First-principles data

Compound  Space group  Functional  Remark  Alloy formation enthalpy from the I4/mcm parent compounds Mo₂P and Mo₂C [meV atom⁻¹]
Mo₈C₃P  P422  AM05  doubtful: it includes the strain energy of another functional's geometry  53.58